First-principles data

With PBE+D3(BJ), we obtain for a neutral Se vacancy (site 2 of 3) in In2Ga2Se3Te (space group P3m1) (under -3% of biaxial strain in the (0001) plane (on the ordered crystal's own axes), 32-atom cell) (remark: doubtful) a M$_{tot}$ per cell of 0.215 Bohr magnetons and a maximum site-projected spin moment of 0.011 Bohr magnetons. With revPBE, we obtain for B substituting for Ge in Ge3N4 (space group I-43d) (1 in 12) a M$_{tot}$ per cell of 1 Bohr magnetons and a maximum site-projected spin moment of 0.040 Bohr magnetons. With LAK, we obtain for a neutral vacant Ni site in NiN$_2$O$_6$ (space group Pa$\bar{3}$) (36-atom simulation cell) a M$_{tot}$ per cell of 4 Bohr magnetons and a maximum site-projected spin moment of 1.474 Bohr magnetons. With r²SCAN, we obtain for As incorporated on the S sublattice in MgCdSSe (space group R3m) (substitution level 1/7) a M$_{tot}$ per cell of 1 Bohr magnetons and a maximum site-projected spin moment of 0.317 Bohr magnetons. With GGA-PBE, we obtain for neutral H at an interstitial site in Tl$_3$ClBr$_2$ (space group P$\bar{6}$m2) (-2.4% biaxial epitaxial strain on (0001) (ordered-phase indexing), 24-atom simulation cell) (remark: doubtful: the moment doesn't fit the electron count, so bands are partly filled on this k-mesh) a M$_{tot}$ per cell of 0.889 Bohr magnetons and a maximum site-projected spin moment of 0.100 Bohr magnetons. With GGA-PBE, we obtain for As incorporated on the S sublattice (site 3 of 3) in W$_2$S$_3$Se (space group P$\bar{6}$m2) (substitution level 1/18) (remark: doubtful) a M$_{tot}$ per cell of 0.253 Bohr magnetons and a maximum site-projected spin moment of 0.054 Bohr magnetons. With PW91, we obtain for Hg incorporated on the B sublattice in calcite-type InBO$_3$ (substitution level 1/8) a M$_{tot}$ per cell of 1 Bohr magnetons and a maximum site-projected spin moment of 0.185 Bohr magnetons. With GGA-PBEsol, we obtain for a neutral Ti vacancy in SrPbTi2O6 (space group Pmm2) (30-atom cell) a M$_{tot}$ per cell of 0.000 Bohr magnetons and a maximum site-projected spin moment of 0.000 Bohr magnetons. With AM05, we obtain for Fe incorporated on the Zn sublattice in MgZnO$_2$ (space group P3m1) (substitution level 1/9) (remark: doubtful: the moment doesn't fit the electron count, so bands are partly filled on this k-mesh) a M$_{tot}$ per cell of 4.178 Bohr magnetons and a maximum site-projected spin moment of 3.583 Bohr magnetons. Calculations on a neutral vacant In site in CuIn$_2$O$_4$ (space group I4$_1$/amd) (28-atom simulation cell) with HSE06 yield a M$_{tot}$ per cell of 7 Bohr magnetons and a maximum site-projected spin moment of 0.931 Bohr magnetons. Calculations on Sb incorporated on the Se sublattice (site 1 of 3) in HfSnSSe$_3$ (space group P3m1) (substitution level 1/12) with GGA-PBE (remark: doubtful: the moment doesn't fit the electron count, so bands are partly filled on this k-mesh) yield a M$_{tot}$ per cell of 0.622 Bohr magnetons and a maximum site-projected spin moment of 0.254 Bohr magnetons. With GGA-PBE, we obtain for Pb incorporated on the In sublattice (site 3 of 3) in In$_3$GaN$_4$ (space group Pm) (16.7% Pb-doped) (remark: doubtful) a M$_{tot}$ per cell of 0.091 Bohr magnetons and a maximum site-projected spin moment of 0.019 Bohr magnetons. Calculations on Rb incorporated on the Ba sublattice in BaSrF$_2$I$_2$ (space group R$\bar{3}$m) (substitution level 1/4) with GGA-PBEsol (remark: doubtful: the moment doesn't fit the electron count, so bands are partly filled on this k-mesh) yield a M$_{tot}$ per cell of 0.557 Bohr magnetons and a maximum site-projected spin moment of 0.055 Bohr magnetons. With GGA-PBEsol, we obtain for Pb incorporated on the Sc sublattice (site 2 of 2) in Sc$_2$GaAlN$_4$ (space group I$\bar{4}$) (10% Pb-doped) a M$_{tot}$ per cell of 0.925 Bohr magnetons and a maximum site-projected spin moment of 0.126 Bohr magnetons. Calculations on N incorporated on the O sublattice in β-BeO (12.5% N-doped) with GGA-PBEsol yield a M$_{tot}$ per cell of 1 Bohr magnetons and a maximum site-projected spin moment of 0.497 Bohr magnetons. Calculations on Cd incorporated on the As sublattice in a sheet of AsI$_3$ (substitution level 1/8) with r²SCAN (remark: doubtful: the moment doesn't fit the electron count, so bands are partly filled on this k-mesh) yield a M$_{tot}$ per cell of 0.890 Bohr magnetons and a maximum site-projected spin moment of 0.031 Bohr magnetons. Calculations on neutral H at an interstitial site in rock-salt SrO (32-atom simulation cell) with PBE+D3(BJ) yield a M$_{tot}$ per cell of 0.929 Bohr magnetons and a maximum site-projected spin moment of 0.142 Bohr magnetons. Calculations on a neutral Al vacancy (site 2 of 2) in InGaAl2N4 (space group P2221) (32-atom cell) with GGA-PBE yield a M$_{tot}$ per cell of 3 Bohr magnetons and a maximum site-projected spin moment of 0.472 Bohr magnetons. With r²SCAN, we obtain for a neutral vacant Ti site in Ti$_2$SiGeO$_8$ (space group Immm) (36-atom simulation cell) (remark: doubtful: the moment doesn't fit the electron count, so bands are partly filled on this k-mesh) a M$_{tot}$ per cell of 3.639 Bohr magnetons and a maximum site-projected spin moment of 0.621 Bohr magnetons. With GGA-PBE, we obtain for Bi incorporated on the Te sublattice (site 1 of 3) in Cd$_5$Se$_2$Te$_3$ (space group Cm) (substitution level 1/9) (remark: doubtful: the moment doesn't fit the electron count, so bands are partly filled on this k-mesh) a M$_{tot}$ per cell of 0.556 Bohr magnetons and a maximum site-projected spin moment of 0.092 Bohr magnetons. With r²SCAN, we obtain for In incorporated on the W sublattice in a sheet of WSeTe (substitution level 1/12) (remark: doubtful: the moment doesn't fit the electron count, so bands are partly filled on this k-mesh) a M$_{tot}$ per cell of 1.5 Bohr magnetons and a maximum site-projected spin moment of 0.283 Bohr magnetons. Calculations on Mn incorporated on the Ru sublattice in marcasite-type RuAs$_2$ (substitution level 1/8) with AM05+U (remark: doubtful) yield a M$_{tot}$ per cell of 3 Bohr magnetons. With GGA-PBEsol, we obtain for Cd substituting for In in InAlN2 (space group P3m1) (under +1.5% of biaxial strain in the (0001) plane (on the ordered crystal's own axes), 1 in 9) (remark: doubtful: the moment doesn't fit the electron count, so bands are partly filled on this k-mesh) a M$_{tot}$ per cell of 0.777 Bohr magnetons and a maximum site-projected spin moment of 0.109 Bohr magnetons. With r²SCAN, we obtain for a neutral Si-on-N antisite (site 8 of 8) in GeSi$_5$N$_8$ (space group Pm) (28-atom simulation cell) a M$_{tot}$ per cell of 1 Bohr magnetons and a maximum site-projected spin moment of 0.258 Bohr magnetons. Calculations on a neutral vacant Hf site (site 1 of 2) in Hf$_2$GeSiO$_8$ (space group I$\bar{4}$) (24-atom simulation cell) with r²SCAN yield a M$_{tot}$ per cell of 4 Bohr magnetons and a maximum site-projected spin moment of 0.646 Bohr magnetons. With LAK, we obtain for Bi incorporated on the Mn sublattice in Cr$_2$MnO$_4$ (space group I4$_1$/amd) (substitution level 1/4) a M$_{tot}$ per cell of 10 Bohr magnetons and a maximum site-projected spin moment of 4.373 Bohr magnetons. Calculations on Au substituting for Cu in IrCo2CuAl4 (space group R-3m) (1 in 4) with r²SCAN (remark: doubtful) yield a M$_{tot}$ per cell of 8.2 Bohr magnetons. Calculations on Pb incorporated on the Al sublattice in α-LiAlO$_2$ (space group R$\bar{3}$m) (biaxially strained by -0.75% in the (0001) plane ({111} in cubic notation), substituted fraction 1/7) with GGA-PBE yield a M$_{tot}$ per cell of 1 Bohr magnetons and a maximum site-projected spin moment of 0.245 Bohr magnetons. Calculations on Au incorporated on the Mg sublattice (next to 6 Br) in Mg$_2$Br$_3$I (space group P3m1) (substitution level 1/8) with PBE+D3(BJ) (remark: doubtful: the moment doesn't fit the electron count, so bands are partly filled on this k-mesh) yield a M$_{tot}$ per cell of 0.786 Bohr magnetons and a maximum site-projected spin moment of 0.311 Bohr magnetons. Calculations on a neutral vacant Al site (next to 2 Cl and 4 Se) in Al$_2$Se$_2$ClBr (space group Pmm2) (-1.2% biaxial epitaxial strain on (001) (ordered-phase indexing), 24-atom simulation cell) with r2SCAN+D3(BJ) yield a M$_{tot}$ per cell of 1 Bohr magnetons and a maximum site-projected spin moment of 0.197 Bohr magnetons. With GGA-PBE, we obtain for neutral F at an interstitial site in LaAlO$_3$ (space group I4/mcm) (40-atom simulation cell) a M$_{tot}$ per cell of 1 Bohr magnetons and a maximum site-projected spin moment of 0.420 Bohr magnetons. Calculations on a neutral Lu-on-Ba antisite in Ba2LuNbO6 (space group Fm-3m) (30-atom cell) with LAK (remark: doubtful: the moment doesn't fit the electron count, so bands are partly filled on this k-mesh) yield a M$_{tot}$ per cell of 0.784 Bohr magnetons and a maximum site-projected spin moment of 0.458 Bohr magnetons.